crystal; space group; system; theory; remark; result
rhombohedral ZnInGaO4; R3m, rhombohedral; Ti substituting for Zn, ordered model, q = +2; DFT-r2SCAN; -; "Ti self-force constant along the softest principal axis 26.5 eV/Å²; intermediate principal on-site spring constant k_mid of titanium 32.0 eV/Å²; largest eigenvalue of the on-site force-constant matrix of Ti 32.0 eV/Å²"
gas-phase dissociative electron attachment e⁻ + VMe4 → VMe3 + CH3⁻; -; -; r2SCAN-D4//ωB97X-D3(BJ); not checked against measurements; thermochemical reaction threshold ΔE(0 K) 2.47 eV
gas-phase dissociative ionization e⁻ + Ti(MeCp)F3 → Ti(MeCp)F2⁺ + F + 2 e⁻; -; -; r2SCAN-D4//ωB97X-D3(BJ); not checked against measurements; thermochemical reaction threshold ΔE(0 K) 13.00 eV
Ta at the coincidence interface of Mo(110) with bcc Ta(110); -; area per solute 0.63 nm², surface cell ratio 9:8, relative rotation 19.5°, residual Ta strain 1.1% / 1.1%; DFT-r2SCAN; "not checked against measurements; an idealized interface, with no sites tried inside the Ta; an atom of the conductor has entered the other material"; segregation energy at the preferred site with respect to the substitutional position in bulk Mo (negative = exothermic) 0.08 eV
zinc-blende GaP; -; Mo substituting for Ga, 1E20 defects/cc, defect charge -1, free-carrier scattering off; r2SCAN + T-matrix and Boltzmann transport; this method missed its lab check on dopants that give free carriers; "average phonon-defect relaxation rate 1/τ at 0.5 THz, mass mismatch only 0.0013 ns⁻¹; average phonon-defect relaxation rate 1/τ at 1 THz, mass mismatch only 0.025 ns⁻¹; average phonon-defect relaxation rate 1/τ at 1.5 THz, mass mismatch only 0.18 ns⁻¹; average phonon-defect relaxation rate 1/τ at 2 THz, mass mismatch only 1.0 ns⁻¹; average phonon-defect relaxation rate 1/τ at 3 THz, mass mismatch only 14 ns⁻¹"
fluorine-passivated wurtzite ZnO(10-10) with 11.9 fluorine atoms per nm²; -; reaction Zn(CH3COO)* + F* + CH3COOH(g) → Zn(CH3COO)2* + HF(g) at a top Zn atom (originally bonded to 4 F and 1 O), cell area 1.34 nm²; RPBE//r2SCAN+rVV10; "not checked against measurements; the surface is metastable, as it has a lower form"; reaction energy of ligand uptake -0.29 eV
gas-phase reaction RuO4 + SiH3NHSiH3 → RuO3(N(SiH3)2)(OH); -; "second reactant: a molecular model of an imide bridge; surface modeled: silicon nitride"; r2SCAN-D4//ωB97X-D3(BJ); "not checked against measurements; spin-contaminated; part of the path wasn't followed, so the barrier may be higher"; singlet TS enthalpy relative to isolated reactants (T = 298 K) 104.6 kJ/mol
tetragonal TiTaN2; I4_1/amd, tetragonal; vacancy-mediated Ni diffusion, ordered alloy, substitutional on the N site, paired with a N vacancy; DFT-r2SCAN; not checked against measurements; solute–vacancy binding energy (positive = attractive) 0.19 eV
interstitial H near the Al2O3/Si(001) interface; -; 0.2 Å into the Si from interface 2, the lower (001) face of Si against Al2O3, bonded to 1 O at charge +1, bonded to 1 Si at charge -1; DFT-r2SCAN; "one site in one model; a metastable level in HSE06; the same calculation in HSE06 missed its lab check"; "ε(+1/0) − E_VBM, Si 0.56 eV; ε(0/-1) − E_VBM, Si 0.20 eV"
3C-SiC; F-43m, cubic; interstitial O atom, neutral charge state; DFT-r2SCAN; rough, as an atom is too loosely held to be harmonic; "O self-force constant along the softest principal axis 1.6 eV/Å²; intermediate principal on-site spring constant k_mid of oxygen 9.4 eV/Å²; largest eigenvalue of the on-site force-constant matrix of O 69.3 eV/Å²"
Na + Na system (two neutral atoms in free space); -; lowest-energy electronic solution found, head-on encounter, energy as ECM; scalar-relativistic LDA; not checked against measurements; "r_min(E = 1 eV) 1.783 angstrom; r_min(E = 3 eV) 1.529 angstrom; r_min(E = 10 eV) 1.249 angstrom; r_min(E = 30 eV) 1.019 angstrom; r_min(E = 100 eV) 0.776 angstrom; r_min(E = 300 eV) 0.514 angstrom"
C2* decomposition to 2 C* over IrAl(110) with mixed Al–Ir termination; -; -; rev-vdW-DF2; not checked against measurements; ΔE_rxn (species adsorbed separately) 1.36 eV